DFT results

1. F13Hf2Na5 in #12: DFT-PBE net spin moment 0.00 Bohr magnetons per atom
2. Bi2Li4Sr in #166: DFT-HSE06 theoretical minimum vertical gap between the valence and conduction bands 1.26 eV